Sc3N2 [#164], +0.5% biaxial strain in the (0001) plane
functional: r2SCAN
calculated band gap: 0.00 eV